Simulation summary

Calculations on an O atom (bonded to 1 Ga and 2 Zn; to 1 Ga and 3 Zn without the defect; 2.98 Å from the defect) at interstitial H (charge -1; as H on metal; nearest metals Ga at 1.6 Å, In at 2.1 Å, Zn at 2.6 Å, Zn at 3.2 Å and Zn at 3.3 Å) in a-InGaZnO4 (cooling rate 3 K/ps) with DFT-r2SCAN (remark: such values missed their lab check; a learned potential made the glass; usually not the lowest form at this charge; includes a lasting rearrangement of the glass) yield a nuclear quadrupole coupling constant C_Q of ¹⁷O of 3.15 MHz and a ηQ of 0.81.